Simulation summary

We ran rev-vdW-DF2 on the reaction Rh(CH2CHCH2)3* → Rh(CH2CHCH2)2* + CH2CHCH2* on Rh(111) precovered with 12.7 H per nm² (1.57 nm² cell) (remark: DFT didn't follow the whole path) and found that its transition-state Rh–C bond length for the bond being broken is 2.80 Å, its ν_imag of the transition state (magnitude, slab frozen) is 61 cm-1, its net adsorbate charge at the transition state from Bader analysis is 0.37 e and its change in forward activation energy on including zero-point energy is -0.04 eV.